{"formula": "cubic TiTaCr4", "sg": "F-43m", "case": "manganese at the titanium position, substituted fraction x = 1/4", "xc": "r²SCAN", "density of states within about 0.4 eV of the Fermi level [states/eV per atom]": 0.659, "spin polarisation near the Fermi level [%]": 14.79, "net spin moment of the cell [μB]": 4.415, "largest spin moment on one atom [μB]": 3.650}
{"formula": "RuIr2Co", "sg": "I-4m2", "case": "neutral Co vacancy, 32-atom cell", "xc": "r²SCAN", "density of states within about 0.4 eV of the Fermi level [states/eV per atom]": 1.187}
{"formula": "rhombohedral InGa2BAs4", "sg": "R3m", "xc": "r²SCAN", "density of states within about 0.4 eV of the Fermi level [states/eV per atom]": 0.037}
{"formula": "tetragonal Fe3Co4Ge", "sg": "P4/mmm", "xc": "GGA-PBEsol", "density of states within about 0.4 eV of the Fermi level [states/eV per atom]": 0.868, "spin polarisation near the Fermi level [%]": -55.20, "largest spin moment on one atom [μB]": 2.812}
{"formula": "rhombohedral Y2PTe", "sg": "R-3m", "case": "arsenic at the phosphorus position, As doping level: 25%", "xc": "r2SCAN+SOC", "density of states within about 0.4 eV of the Fermi level [states/eV per atom]": 0.348}
{"formula": "NiTa2S6", "case": "neutral sulfur vacancy (next to 1 Ni) in a sheet, simulation box of 27 atoms", "xc": "HSE", "density of states within about 0.4 eV of the Fermi level [states/eV per atom]": 0.103, "spin polarisation near the Fermi level [%]": 18.41, "largest spin moment on one atom [μB]": 0.795}
{"formula": "C15 ZrMo2", "sg": "Fd-3m", "xc": "DFT-LDA", "density of states within about 0.4 eV of the Fermi level [states/eV per atom]": 0.655}
{"formula": "Ga6Al2N5As3", "sg": "P1", "case": "neutral Ga-on-Al antisite (next to 4 N), 32-atom cell", "xc": "SOGGA", "density of states within about 0.4 eV of the Fermi level [states/eV per atom]": 0.061}
{"formula": "monoclinic SnHfNb2S8", "sg": "P2/m", "case": "neutral tin-on-niobium antisite (site 1 of 2), simulation box of 24 atoms", "xc": "optB86b-vdW", "density of states within about 0.4 eV of the Fermi level [states/eV per atom]": 0.384}
{"formula": "rhombohedral Nb4GaC2", "sg": "R-3m", "xc": "TM", "density of states within about 0.4 eV of the Fermi level [states/eV per atom]": 0.447}
{"formula": "trigonal Mg3Zn8Sn", "sg": "P3m1", "xc": "r2SCAN+D3(BJ)", "density of states within about 0.4 eV of the Fermi level [states/eV per atom]": 0.265}
{"formula": "tetragonal VCoPtPd", "sg": "I-4m2", "xc": "r²SCAN", "remark": "doubtful", "density of states within about 0.4 eV of the Fermi level [states/eV per atom]": 0.671, "spin polarisation near the Fermi level [%]": -54.32, "largest spin moment on one atom [μB]": 1.879}